Simulation summary

Tl2AgCo3F12 (R-3m) | r2SCAN+U | theoretical E<sub>g</sub>^dir 1.16 eV | theoretical band gap in the presence of spin-orbit coupling 1.06 eV
monoclinic (NH<sub>4</sub>)<sub>2</sub>NaVF<sub>6</sub> (#12) | r2SCAN+U | theoretical E<sub>g</sub>^dir 1.78 eV